Simulation summary

When a (10-10)-oriented surface of Hf3AuCu2Zn3 (P-62m) (6.0 Å thin film) is calculated with r2SCAN+SOC, the work function is 3.95 eV.
When a (110)-oriented surface of Co4Pt (I4/m) (8.0 Å thin film) is calculated with DFT (r2SCAN), the work function is 4.19 eV.
When a (001)-oriented film of FeAs (≈9-Å-thick layer) is calculated with hybrid DFT (HSE06) (remark: not the ground state; doubtful), the work function is 4.81 eV.
We ran DFT (PBEsol) on the (110) surface of Nb2WMo (F-43m) (4.5 Å film) and found that its work function is 4.48 eV.